DFT results

Task: estimate the DFT-HSE06 result for HfTi3N4Se2 (space group Cm) (remark: doubtful: it includes the strain energy of another functional's geometry).
Answer: E$_{mix}$ (ref. Ti$_2$N$_2$Se and Hf$_2$N$_2$Se, both P$\bar{3}$m1) 19.37 meV atom⁻¹